TiCuGa<sub>2</sub> (#123) was studied in r²SCAN+rVV10, where its calculated band gap E<sub>g</sub> equals 0.00 eV.

Ca<sub>3</sub>Zn<sub>3</sub>Ga<sub>8</sub> (#71) was studied in r²SCAN, where its calculated band gap E<sub>g</sub> equals 0.00 eV.

Within r²SCAN, Ag<sub>5</sub>SiO<sub>4</sub> (#58) is found to have a calculated band gap E<sub>g</sub> of 0.84 eV.

Within an optimally tuned hybrid with spin-orbit coupling, Na<sub>2</sub>PdSe<sub>2</sub> (#36) is found to have a calculated band gap E<sub>g</sub> of 1.88 eV.